DFT results

* amorphous InGaZnO4 (a-InGaZnO4), In atom (neighbours O at 2.05, 2.12, 2.16, 2.29 and 2.44 Å; nearest metal Ga at 2.98 Å; 2.03 Å from the defect) with the most spin in its sphere at an O vacancy (charge +1; the missing O was bonded to 2 In and 2 Ga; nearest metals In at 2.0 Å, Ga at 2.1 Å, Ga at 2.3 Å, In at 2.6 Å and Zn at 2.9 Å): LAK on r2SCAN geometries (remark: not checked against measurements; a learned potential made the glass; it may ionize in a larger cell; the isotropic part lacks core polarization; this form is never the stable one in HSE06) Fermi contact term for ¹¹⁵In 1762 MHz, ¹¹⁵In hyperfine interaction along the principal axis of weakest coupling 1703 MHz, ¹¹⁵In A-tensor principal value (middle by absolute value) 1706 MHz, ¹¹⁵In hyperfine interaction along the principal axis of strongest coupling 1877 MHz
* bare Si(100), with buckled dimers (p(2×2)), band of the Si-Si stretch of Si bonded to three C and Si (mixed with the motion of the slab's own bonds; one mode per cell) at the reacting site after the step SiMe3Cl → SiMe3* + Cl*, 1.2 nm² cell: DFT-PBEsol (remark: the product may have lower forms) harmonic vibrational wavenumber ν̃ 445 cm⁻¹
* gaseous WH2F4, name: tetrafluorodihydridotungsten: CCSD(T)//ωB97X-D3(BJ) (remark: not checked against measurements) IP_vert 11.98 eV, adiabatic ionization energy (rearranged cation) 8.83 eV, electron affinity at the fixed neutral geometry 2.06 eV, electron affinity (adiabatic) 2.64 eV, negative-ion vertical detachment energy 3.12 eV
* bare rutile TiO2(110), ordered monolayer of the phosphonic acid C12H27O3P (R-PO(OH)2 → RPO3H* + H*, R = dodecyl, H* on a surface anion): r2SCAN+rVV10 on rev-vdW-DF2 geometries (remark: this kind of calculation missed its lab check; sensitive to the slab's thickness; at one density or more, not every molecule is bonded to the surface; at one density or more, protons moved, so the layer isn't quite the equation's product) SAM packing density with the lowest energy per adsorbate (2.61 vs 3.49 vs 5.23) 2.61 molecules/nm²
* thermal ALD Mo on Mo(110), pulse sequence Mo(CH2CHCHCH2)3 → O2 → H2, doses: 10 Pa for 2 s then 100 Pa for 10 s then 100 Pa for 10 s, with 5 s purges: a mean-field microkinetic model on optB88-vdW//rev-vdW-DF2 (worse than guessing on published processes) (remark: this model missed its lab check; depends on steps whose barriers are unknown; the precursor already loosens a ligand as it lands; the model has no sink for the precursor's carbon, so any that stays limits growth; saturation is unsure, as dense layers rebuild the surface) lower bound of the atomic layer deposition temperature window, scanned over 50–400 °C 375 °C
* W native oxide, modeled as a-WO3 with 4.1 OH/nm², reaction O-H* + MoO2Cl2 → O-MoO2Cl* + HCl at a full inhibitor layer of acetic acid (bound by AcOH + OH* → C2H3O2* + H2O; 3.4 per nm²), 10 Pa gas pressure, 1.46 nm² cell: transition-state theory on rev-vdW-DF2//r2SCAN+rVV10 (remark: not checked against measurements; an unconfirmed saddle; one patch of a glass that a learned potential made; with estimated vibrations) log10 of net reaction events per site per second at 250 °C, disregarding competing reactions -8.6, log10 of net reaction events per site per second at 400 °C, disregarding competing reactions -6.9, log10 of net reaction events per site per second at 550 °C, disregarding competing reactions -5.7
* bcc W asymmetric Σ27 35.4° (1 -4 1)/(-11 -4 5) grain boundary with interstitial O, number 29 of 88 candidate sites, most stable first, ranked by a machine-learned force field, solute areal density 0.78 nm⁻²: RPBE (remark: not checked against measurements; the solute changed the boundary's structure) segregation energy relative to the most stable bulk W site (negative = bound) -2.23 eV
* m-ZrO2(-111) hydroxylated with 4.5 bridging OH nm⁻², MoCl5 adsorbed on a full inhibitor layer of bis(dimethylamino)dimethylsilane (bound by SiMe2(NMe2)2 + H* → SiC4H12N* + C2H7N; 2.3 per nm²), A = 1.33 nm² per cell: transition-state theory on optB88-vdW//r2SCAN+rVV10 (remark: not checked against measurements; the reference layer relaxed to a lower form; with estimated vibrations) log10 of the rate coefficient for molecular desorption in s⁻¹ at 250 °C 12.4
* gas-phase reaction Hf(NMe2) → Hf + NMe2: a collision-limit estimate on ωB97M(2)//PBE0-D3(BJ) (remark: not checked against measurements; spin-orbit coupling is treated only roughly) log10 of an upper bound on the high-pressure rate constant in s⁻¹ at 200 °C -22.3, log10 of an upper bound on the high-pressure rate constant in s⁻¹ at 300 °C -15.5, log10 of an upper bound on the high-pressure rate constant in s⁻¹ at 400 °C -10.8
* the aqueous cleavage of the B-N bond of B(OH)2-NHSiH3 (a cluster model of SiBN) by water, 3 further explicit waters, in pure water, associative path: ωB97M-V/C-PCM//B3LYP-D4 (remark: this method missed its lab check) Gibbs energy change ΔG for forming the prereaction complex from the separated reactants at 25 °C 12.7 kJ mol⁻¹, Gibbs free energy at 25 °C of adduct intermediate Int1 referenced to the infinitely separated reactants 70.5 kJ mol⁻¹, free energy of the second transition state (3 hydrogen transfers) with respect to the isolated reactants at 25 °C 90.6 kJ mol⁻¹, free energy of intermediate 2 (an adduct) with respect to the isolated reactants at 25 °C 24.8 kJ mol⁻¹, G(TS3, B-N breaking) − ΣG(isolated reactants) at 25 °C 32.8 kJ mol⁻¹, Gibbs free energy change from the separated reactants to the product complex at 25 °C -2.1 kJ mol⁻¹
* non-crystalline In–Ga–Zn oxide with [In]:[Ga]:[Zn] = 2:1:1, O atom (bonded to 3 In and 1 Zn; 2.96 Å from the defect) at interstitial H (charge -1; as H on metal; nearest metals Ga at 1.9 Å, In at 2.0 Å, Zn at 2.5 Å, In at 3.0 Å and In at 3.1 Å): HSE06 on r2SCAN geometries (remark: such values missed their lab check; a learned potential made the glass; usually not the lowest form at this charge) ¹⁷O quadrupole coupling C_Q (eQV_zz/h) 1.93 MHz
* one Cl atom replacing one O atom in amorphous In-Zn oxide (In:Zn atomic ratio 1:2), E_F = E_C, with ½Cl2 and ½O2 as reference states: DFT-HSE06 (remark: a learned potential made the glass; not checked against measurements) site-to-site standard deviation of the formation energy in charge state +1 0.41 eV
* hexagonal La2O3 (P-3m1), Cd on La's site: DD-RSH-CAM nearest-neighbour Cd–O distance, charge state +1 2.15 Å, Cd off-site displacement, q = +1 0.47 Å, nearest-neighbour Cd–O distance, charge state -1 2.19 Å, Cd off-site displacement, q = -1 0.34 Å, nearest-neighbour Cd–O distance, charge state -3 2.66 Å, Cd off-site displacement, q = -3 0.31 Å
* Si0.5Ge0.5(100)-(2×1), with one Cl on each dimer atom, etch step Cl2(g) → Cl (held as an anion, near the surface but with no covalent bond to it) + Cl (on the site's own Ge and its neighbour Si), with the surface's Ge-Si (the named bond) parted (the first reaction of Cl2 near the Ge-Si dimer bond of (*Si)2(*SiCl)GeCl), at a site where one Si atom starts bonded to Cl at 2.04, Ge at 2.38, Ge at 2.39, Ge at 2.46 Å, 1.22 nm² cell: r2SCAN+rVV10 (remark: not checked against measurements; one random arrangement of the alloy) adsorption energy of the unreacted molecule (negative = exothermic) -0.20 eV, product energy with respect to the separated reactants -0.28 eV
* Ru(0001) (clean surface), reaction TiCl4 → TiCl3* + Cl* at a full inhibitor layer of bis(dimethylamino)dimethylsilane (bound by SiMe2(NMe2)2 → SiC6H17N2* + ½ H2; 1.9 per nm²), less one molecule per cell,, 10 Pa gas pressure, 1.57 nm² cell: transition-state theory on optB88-vdW//r2SCAN+rVV10 (remark: not checked against measurements; the product can fall back, so it assumes a further step that takes 1 s; with estimated vibrations) log10 of net reaction events per site per second at 150 °C, disregarding competing reactions 1.2, log10 of net reaction events per site per second at 250 °C, disregarding competing reactions 1.1, log10 of net reaction events per site per second at 350 °C, disregarding competing reactions 1.1
* non-crystalline In–Ga–Zn oxide with [In]:[Ga]:[Zn] = 4:2:3, O atom (bonded to 3 In and 1 Zn; to 2 In and 1 Zn without the defect; 3.26 Å from the defect) at interstitial H (charge -1; as a hydroxyl; nearest metals Zn at 2.3 Å, Ga at 2.3 Å, Zn at 2.6 Å, Zn at 2.7 Å and In at 2.7 Å): LAK on r2SCAN geometries (remark: such values missed their lab check; a learned potential made the glass; metals trap two of the electrons, and in HSE06 such forms are almost never as stable as charge +1; the sign means little, as η is near 1) ¹⁷O quadrupole coupling C_Q (eQV_zz/h) -2.97 MHz